According to r2SCAN, TaNbB [Cmcm, no. 63] has a theoretical band gap of 0.00 eV.
According to r2SCAN, TlAgZrSeS2 [P2_1/m, no. 11] has a theoretical band gap of 0.83 eV.